DFT results

At the optB88-vdW level, Ag$_2$SrSe$_2$ in P$\bar{3}$m1 shows a CBM effective mass of 0.10 m0.
At the DFT-r2SCAN level, magnesium hexafluorotitanate in Fm$\bar{3}$m (remark: doubtful) shows a CBM effective mass of 6.21 m0.
According to DFT-PBEsol, ordered Mg$_2$Ta$_{0.5}$Nb$_{0.5}$N$_3$ in Cm has a CBM effective mass of 0.93 m0.
According to rVV10, MgPbS2 in P63mc has a CBM effective mass of 0.41 m0.
According to DFT-HSE06, Pb5SSe2Te2 in R3m (remark: doubtful) has a CBM effective mass of 0.15 m0.
At the DFT-r2SCAN level, monoclinic K$_{2}$SnPbF$_{6}$ in Pm (remark: doubtful) shows a CBM effective mass of 0.85 m0.
At the DFT-r2SCAN level, PbB$_2$ZrS$_6$ in R$\bar{3}$ shows a CBM effective mass of 0.48 m0.
At the mBJ level, KGeF$_3$ in P2$_1$/m (remark: doubtful) shows a CBM effective mass of 2.70 m0.
At the DFT-PBEsol level, AlTlCaS$_4$ in Cmcm shows a CBM effective mass of 0.24 m0.
According to PBEsol+D3, BeZnGe2As4 in I-4 has a CBM effective mass of 0.20 m0.
At the r²SCAN+D3(BJ)-ATM level, LaGe$_2$TaO$_8$ in I$\bar{4}$ shows a CBM effective mass of 1.40 m0.
At the DFT (LDA) level, ordered Sc$_{0.25}$Ga$_{0.25}$Al$_{0.5}$N in Pm shows a CBM effective mass of 0.28 m0.